Calculated properties

## pristine Ru(0001), surface Ru atom (bonded to 9 Ru, and to Cl of the adsorbate; level with the adsorbate-free surface's top heavy atom; one of 6 alike) beside reacted WCl5 (split into Cl3W (on Ru) and 2 × Cl (on Ru)), θ = 0.99 nm⁻²
r2SCAN ΔSCF on r2SCAN+rVV10 geometries results
remark: its lab check passed, but had no case like this; other products may be lower
core-level Ru 3d5/2 binding energy (from the Fermi level, calibrated to one measured line): 279.67 eV
core-level Ru 3d5/2 binding-energy shift (relative to the substrate's own line): -0.32 eV
initial-state part of the Ru 3d5/2 shift (relative to the substrate's own line): -0.27 eV
final-state (screening) part of the Ru 3d5/2 shift (relative to the substrate's own line): -0.05 eV